Computed values

Formula; Symmetry; Functional; Absorption cross section per particle volume (C_abs/V) for a small sphere immersed in water, 400 to 700 nm [μm²/μm³]; Absorption cross section per particle volume (C_abs/V) for a small sphere immersed in water, 700 to 1350 nm [μm²/μm³]
YAuSi; P63/mmc; r2SCAN meta-GGA; 22; 6.2
La2Mg6Sn3; P-62m, No. 189; r2SCAN meta-GGA; 12; 2.8
La4AsP2Te; P2/m, No. 10; r²SCAN+rVV10; 9.5; 5.0
LaCuAl4; Cmcm, No. 63; r2SCAN meta-GGA; 11; 3.9
NbFeB4; P6/mmm, No. 191; r2SCAN meta-GGA; 12; 3.7
La6Au5Sn; Cmmm; r2SCAN meta-GGA; 27; 5.6
Sr2Cu3AgP4; P-4m2; r2SCAN meta-GGA; 16; 11
Sr2PtSi3; P6/mmm, No. 191; r2SCAN meta-GGA; 13; 8.0